{"formula": "polar orthorhombic (Pca21) Hf0.5Zr0.5O2 with C on 3.12% of the cation sites", "case": "stress-free, one quasi-random Zr16Hf15CO64 cell", "xc": "r²SCAN+rVV10", "average AIM (Bader) charge of C [e]": 2.36, "average AIM (Bader) charge of Hf [e]": 2.73, "average AIM (Bader) charge of Zr [e]": 2.69, "average AIM (Bader) charge of O [e]": -1.35}
{"formula": "Ru(0001), with a quarter layer of O in hcp hollows (2×2)", "case": "surface Ru atom (bonded to O and 9 Ru, and to N of the adsorbate; 0.9 Å below the adsorbate-free surface's top heavy atom; one of 2 alike) beside the adsorbed product of the step Ti(NMe2)4 → Ti(NMe2)3* + NMe2*, coverage 0.99 per nm²", "xc": "RPBE ΔSCF on r²SCAN+rVV10 geometries", "remark": "its lab check passed, but had no case like this; the product may have lower forms", "ruthenium 3d5/2 electron binding energy below the Fermi level after calibration against a single experimental peak [eV]": 280.15, "ΔBE(Ru 3d5/2) vs. the substrate peak [eV]": 0.16}
{"formula": "gas-phase reaction InF3(NH2Me) → InF3 + MeNH2", "xc": "PBE0-D3(BJ)", "remark": "this method missed its lab check", "bond dissociation enthalpy, ΔH_298 [kJ mol⁻¹]": 148.6, "reaction entropy at a temperature of 298 K and a pressure of 1 bar [J/(mol K)]": 138}
{"formula": "hydroxylated m-HfO₂(1̄11) with 2.3 terminal and 2.3 bridging OH groups per nm²", "case": "reaction O-Hf(NMe2)3* → O-Hf(NMe2)(NMeCH2)* + HNMe2 (hydrogen transfer between ligands; following O-H* + Hf(NMe2)4 → O-Hf(NMe2)3* + HNMe2; the grafted Hf is bonded to two O of the surface), 1.31 nm² surface cell", "xc": "rev-vdW-DF2//r²SCAN+rVV10", "remark": "not checked against measurements", "barrier height [eV]": 1.55, "barrier for the back reaction of the adsorbed products [eV]": 0.51, "energetic span δE, max(Ej − Ei) with state j after state i, desorption included [eV]": 2.23}
{"formula": "gaseous FeF2(CO)3", "case": "name: tricarbonyldifluoroiron", "xc": "ωB97M-V//ωB97X-D3(BJ)", "remark": "a ground state's spin is unsure; spin-contaminated", "energy change of the anion on relaxation from the neutral geometry [eV]": -1.36}
{"formula": "SiCl₂SiCl₃ on a NiSi(010) surface terminated by both Ni and Si atoms (indexed with b < a < c)", "xc": "rev-vdW-DF2", "remark": "this method missed its lab check", "E_form (ref. HCl(g), SiH₄(g), H₂(g)) [eV]": -5.43}
{"formula": "amorphous In-Ga-Zn-O (In:Ga:Zn = 2:1:1)", "case": "O atom (neighbours Ga at 1.86 Å (which has 4 O), Ga at 1.97 Å (5 O), In at 2.11 Å (6 O); 2.4 Å from the defect) at an O vacancy (charge 0; the missing O was bonded to 2 Ga and 1 Zn; nearest metals Zn at 1.5 Å, Ga at 1.6 Å, Ga at 2.3 Å, Ga at 2.5 Å and Ga at 3.4 Å), broadening = 1 eV, energy calibrated to expt. ZnO peak", "xc": "r²SCAN with half a core hole", "remark": "not checked against measurements; a learned potential made the glass", "maximum cross-section σ_max of the 1st of 3 O K-edge absorption peaks [Mb]": 1.06, "oxygen K-edge photoabsorption cross section at peak 2 of 3 [Mb]": 0.86, "O K-edge XANES peak cross-section (peak 3 of 3) [Mb]": 0.54}
{"formula": "nickel monoaluminide (NiAl)", "sg": "Pm3̄m", "case": "Ge dopant on a Ni site", "xc": "r²SCAN", "remark": "not checked against measurements", "dissolution energy of Ge with elemental bulk Ge and Ni as reference states [eV]": 2.52}
{"formula": "isolated W atom adsorbed on the bare Ta termination of θ-TaN(0001)", "xc": "rev-vdW-DF2", "remark": "the same calculation in r2SCAN+rVV10 missed its lab check on metal adatoms", "energy change on adsorbing an isolated atom on the surface (negative if bound) [eV]": -6.954}
{"formula": "alpha-quartz silica", "sg": "P3₂21", "case": "Ga–H defect pair (Ga_Si–Hᵢ), spin-polarized, total moment 1 μB at charge state -1 and 0 μB at charge state -2, not the lowest-energy structure but a metastable one at charge state -2", "xc": "HISS", "remark": "it has rearranged away from the named sites; one charge is never the lowest (negative U); the pair isn't bound at some charges; such values missed their lab check", "Franck-Condon photoionization energy for electron release from charge -2 [eV]": 3.99, "vertical emission energy for radiative hole capture at charge state -2 [eV]": 4.99}
{"formula": "unsupported 16-cation-layer ZrO₂ (011) slab cleaved from the monoclinic P21/c phase", "case": "unpassivated", "xc": "one-shot HSE06 on r²SCAN+rVV10 orbitals and geometries", "remark": "this method missed its lab check; the k-mesh can miss a band edge", "bulk-referenced ionization potential (average of the two surfaces) [eV]": 7.01}
{"formula": "the gas-phase dissociative ionization e⁻ + ZnEt(iPr) → ZnEt + iPr⁺ + 2 e⁻", "xc": "PBE0-D3(BJ)//ωB97X-D3(BJ)", "remark": "not checked against measurements", "Eth (thermochemical, 0 K) [eV]": 9.80}